crystal & case & theory & remark & result \\
\hline
a-GaZnO (Ga:Zn = 1:5) & Zn atom (bonded to 4 O; 3.40 Å from the defect) at interstitial H (charge -1; as H on metal; nearest metals Zn at 1.6 Å, Zn at 1.6 Å, Zn at 2.8 Å, Zn at 2.9 Å and Zn at 3.2 Å) & LAK on r²SCAN geometries & such values missed their lab check; a learned potential made the glass; usually not the lowest form at this charge; includes a lasting rearrangement of the glass & quadrupole coupling C_Q of ⁶⁷Zn -20.7 MHz \\
amorphous 1:1:2 indium-gallium-zinc oxide & In atom (bonded to 6 O; 2.76 Å from the defect) at an O vacancy holding two H (charge +2; as one H on metal and a hydroxyl; the missing O was bonded to 1 Ga and 2 Zn; nearest metals Ga at 1.9 Å, Zn at 2.0 Å, Zn at 2.5 Å, Ga at 3.3 Å and Zn at 3.4 Å) & LAK on r²SCAN geometries & such values missed their lab check, which had only other elements; a learned potential made the glass & quadrupole coupling C_Q of ¹¹⁵In -90 MHz \\
reaction Ti(C6H6)2(g) + 4 SiH3Cl(g) → TiSi2(s) + C6H6(g) + 2 SiCl2(g) + 3 C2H2(g) + 6 H2(g) & - & optB88-vdW//rev-vdW-DF2 & this method missed its lab check, putting depositions too far uphill & electronic reaction energy 8.00 eV; reaction free energy with each gas at 1 bar (200 °C) 2.91 eV; reaction free energy with each gas at 1 bar (300 °C) 1.96 eV; reaction free energy with each gas at 1 bar (400 °C) 1.00 eV \\
solid Re(C5H4NO)(CO)4 (C5H4NO has SMILES [O-]C=C1C=CC=N1) & molecular crystal, SG P21/c, 4 f.u./primitive cell & rev-vdW-DF2 & this method missed its lab check on differences between like compounds; a free molecule wasn't fully relaxed & change in zero-point energy on sublimation -3.2 kJ/mol \\
a-InGaO (In:Ga = 1:2) & O atom (bonded to 1 In and 2 Ga; to 2 In and 1 Ga without the defect; 1.58 Å from the defect) at an O vacancy (charge +2; the missing O was bonded to 2 Ga; nearest metals Ga at 1.9 Å, Ga at 2.7 Å, Ga at 2.8 Å, In at 2.8 Å and Ga at 3.1 Å) & r²SCAN & not checked against measurements; a learned potential made the glass; without the cell's charged background, about 0.2 eV higher per unit of positive charge; with the core hole its sign may differ & initial-state O 1s binding-energy shift (relative to its element's mean in the defect-free film) -0.20 eV; initial-state O 1s binding-energy shift (relative to the same atom without the defect) -0.09 eV \\
a-GaZnO (Ga:Zn = 1:1) & Ga atom (neighbours O at 1.84, 1.84, 1.85 and 1.85 Å; nearest metal Zn at 2.89 Å; 4.41 Å from the defect) at an O vacancy holding one H (charge 0; as H on metal; the missing O was bonded to 1 Ga and 3 Zn; nearest metals Zn at 1.7 Å, Zn at 2.0 Å, Ga at 2.2 Å, Zn at 2.7 Å and Zn at 3.0 Å) & r²SCAN & not checked against measurements; a learned potential made the glass; it may ionize in a larger cell; this method's Ga and In couplings were 30 to 70% too small in two measured radicals; the isotropic part lacks core polarization; this form is never the stable one in HSE06 & isotropic ⁶⁹Ga hyperfine coupling 70.8 MHz; principal ⁶⁹Ga hyperfine value (smallest in size) 68.7 MHz; principal ⁶⁹Ga hyperfine value (middle in size) 69.4 MHz; principal ⁶⁹Ga hyperfine value (largest in size) 74.2 MHz \\
NH$_{3}$-assisted oxidation by H$_{2}$O$_{2}$ in water of the Ge-Si bond in a GeH(OH)$_{2}$-SiH$_{3}$ cluster representing SiGe & stepwise oxidation by 1 molar preassociated etchant with 3 added explicit waters & LC-ωPBE-D3(BJ)/SMD//B3LYP-D4 & this method missed its lab check; the change with temperature is unreliable; ωB97M-V's barriers for Ge and SiGe are far above those from measured etch rates & log10 of the Eyring rate per bond in s⁻¹ (80 °C, 1 mol/L of preassociated etchant) -0.9 \\
nitrogen on the oxygen site near the interface of a-HfO$_{2}$ on a-InGa$_{3}$Zn$_{2}$O$_{8}$ & a-InGa$_{3}$Zn$_{2}$O$_{8}$ side, 0.6 Å from interface 1, local coordination 1 Ga + 1 Hf + 1 Zn & HSE & one site in one model; this method missed its lab check & isotropic N-14 hyperfine coupling of the atom with the most spin (charge state 0) 26.3 MHz \\